We ran LDA on a 3-layer-thick MoS2 nanosheet in AbA/BcB/CaC registry (sites lettered from the bottom, anions in capitals, doped by two symmetric gates, carriers at 300 K, atoms held fixed) (remark: not checked against measurements) and found that its fraction of the added charge held by layer 1 from the bottom with the stack doped to 1×10¹³ electrons per cm² is 0.42, its fraction of the added charge held by layer 2 from the bottom with the stack doped to 1×10¹³ electrons per cm² is 0.42, its fraction of the added charge held by layer 3 from the bottom with the stack doped to 1×10¹³ electrons per cm² is 0.16, its fraction of the added charge held by layer 1 from the bottom with the stack doped to 3×10¹³ electrons per cm² is 0.41, its fraction of the added charge held by layer 2 from the bottom with the stack doped to 3×10¹³ electrons per cm² is 0.40 and its fraction of the added charge held by layer 3 from the bottom with the stack doped to 3×10¹³ electrons per cm² is 0.19.
We ran HISS on the Mg_Si-H_i associate in α-quartz silica (net spin 0 μB at charge +1 and 1 μB at charge 0, in a metastable form at charge 0) (remark: it has rearranged away from the named sites; a lower electronic state was found; one vibration describes it poorly; from an extrapolated curve; such barriers missed their lab check, and real ones can be far lower) and found that its classical electron capture barrier at charge +1 from the configuration coordinate diagram is 0.10 eV.
When nitrogen at a coherent Σ3 (111)[1-10] twin boundary in face-centered cubic rhodium (interstitial, 3.2 solute atoms per nm²) is calculated with LAK + Landauer transport (remark: the same calculation in r2SCAN missed its lab check on pure metals' clean boundaries; the solute hardly binds there; the solute's site lies off the boundary plane; may not be converged), the increase in resistance-area product over the clean boundary is 0.124 fΩ m², the areal resistance is 0.191 fΩ m², the average probability of electron reflection is 29.9 % and the G/A (Landauer) is 1.565 ×10¹⁵ S/m².
We ran TASK on Sn_Ga + H near the interface of amorphous Al2O3 on amorphous InGaZnO4 (0.6 Å into the amorphous InGaZnO4 from interface 1) (remark: one site in one model; shallow levels aren't counted; includes a wider rearrangement of the stack) and found that its preferred charge state for a Fermi level at the valence band top of amorphous InGaZnO4 is 2 e and its stable defect charge for the Fermi level at the bottom of the conduction band of amorphous InGaZnO4 is 0.00 e.
We ran r2SCAN+SOC on LaI in P63/mmc (r2SCAN structure) (remark: the structure isn't fully relaxed; without dispersion, so weakly bound layers or chains may lie too far apart) and found that its average Fermi velocity is 4.78 ×10⁵ m/s.
We ran r²SCAN on an O atom (neighbours Ga at 1.86 Å (which has 4 O), Ga at 1.90 Å (4 O), Ga at 2.00 Å (5 O)) in InGaZnO4 with an amorphous structure (defect-free, quenched sample 4) (remark: not checked against measurements; a learned potential made the glass) and found that its initial-state chemical shift of the O 1s binding energy from its mean in the defect-free film is 0.45 eV.
We ran rev-vdW-DF2//r2SCAN+rVV10 on the reaction Cl* + H* → HCl(g) (recombinative desorption) at two bonded surface atoms (Si-Cl and Ge-H) on otherwise H-covered Si(110) (1.25 nm² cell) (remark: not checked against measurements) and found that its energy change of reaction, final state = separated products is 2.36 eV, its reaction energy with products still adsorbed is 2.11 eV and its desorption energy of the gaseous product is 0.25 eV.
When the reaction [C2H3O2]* + HfCl4 → Cl* + [C2H3O2]HfCl3* at a full inhibitor layer of acetic acid (bound by AcOH + OH* → C2H3O2* + H2O; 5.4 per nm²) on a-Al2O3 (7.2 OH/nm²) (1.11 nm² cell) is calculated with optB88-vdW//r2SCAN+rVV10 (remark: not checked against measurements; one patch of a glass that a learned potential made; the reference layer relaxed to a lower form; the slab has a lower form), the apparent barrier (transition state vs. separated reactants) is 0.31 eV, the ΔE‡ (from the adsorbed state) is 2.06 eV and the final-state energy with products adsorbed, relative to reactants at infinite separation is 0.31 eV.
We ran r2SCAN+rVV10//rev-vdW-DF2 on the reaction Si2H6* → SiH3SiH2* + H* on Si-terminated tetragonal MoSi2(112) precovered with 12.1 O per nm² (1.24 nm² cell) (remark: the same calculation in rev-vdW-DF2 missed its lab check on clean surfaces' barriers; the surface itself rearranges; the layer has a lower arrangement that the search missed; may include a further rebuilding of the surface) and found that its activation energy (Ea) relative to the adsorbed reactant state is 1.10 eV and its Ea of the reverse step, with the products adsorbed apart as the reference is 1.50 eV.
When an In atom (neighbours O at 2.04, 2.14, 2.15 and 2.16 Å; nearest metal In at 3.21 Å; 2.18 Å from the defect) at an O vacancy (charge +1; the missing O was bonded to 4 In; nearest metals In at 2.0 Å, In at 2.2 Å, In at 2.3 Å, In at 2.7 Å and In at 3.4 Å) in In2O3 with an amorphous structure is calculated with LAK on r2SCAN geometries (remark: a learned potential made the glass; it may ionize in a larger cell; this form is never the stable one in HSE06), the s-channel spin population in the atom's projector augmented-wave sphere is 0.029 electrons, the l = 1 projected spin population in the atom's PAW augmentation sphere is 0.027 electrons and the l = 2 spin population in the atom's PAW augmentation sphere is 0.008 electrons.
We ran HSE on free-standing ML h-BN containing the Ge_B–H adatom complex (remark: depends on the cell's size; a lower bound, as the guest's own compounds aren't counted; not checked against measurements) and found that its formation energy when neutral (B-rich, with Ge from diamond-structure Ge and H from H2 gas) is 3.54 eV and its formation energy when neutral (N-rich, with Ge from diamond-structure Ge and H from H2 gas) is 0.87 eV.
We ran r²SCAN on Er on C's site in 4H-SiC in P63mc (4H polytype, quasi-cubic (k) C site, charge +2, 1 unpaired electron, Er relaxed off the site) and found that its d(Er–Si) for the nearest Si atom among the neighbours of Er and of its original site is 2.35 Å, its k_stretch(Er–Si) for the Si closest to Er among those adjacent to it or to its initial site is 15.5 eV/Å², its distance r(Er–Si) to the 2nd nearest of the Si atoms adjacent to Er or to its site before relaxation is 2.36 Å, its Er–Si bond-stretching force constant k (2nd closest Si among the neighbours of Er and of its original site) is 18.5 eV/Å², its Er–C distance for the 2 nearest C atoms among the neighbors of Er and of its initial site is 2.45 Å and its k_stretch(Er–C) for the 2 nearest C neighbouring Er or its starting site is 5.1 eV/Å².